Simulation summary

According to RPBE, B in fcc Rh (at the Σ3 (112)[1-10] STGB) (segregant areal density 1.41 nm^-2) (remark: the same calculation in r2SCAN missed its lab check) has a strongest-binding-site segregation energy, relative to the most stable site in bulk Rh (negative if bound) of -0.95 eV.